First-principles data

Q: What does HSE06 give for Nb3Rh in Pm-3n (-0.5% uniaxial strain along [110])?
A: The min. optical phonon freq. at Γ (imag. as negative) is 111.9 cm-1.

Task: estimate the PET-OMat-S (machine-learned potential) result for CrFe4Cu in F-43m (remark: without LO-TO splitting).
Answer: ω_max(Γ) 403 cm-1